Calculated properties

When a V_{Al}^{×} center in Ag2AlTe3 (space group Cc) (pure-element reservoirs, 36-atom supercell) is calculated with PBEsol, the defect formation energy is 2.55 eV.
When a V_{Se}^{×} center (site 2 of 3) in TeSe5 (space group C2) (supercell of 36 atoms, under tellurium-rich conditions) is calculated with vdW-DF-cx (remark: doubtful: it includes the strain energy of another functional's geometry), the defect formation energy is 0.96 eV.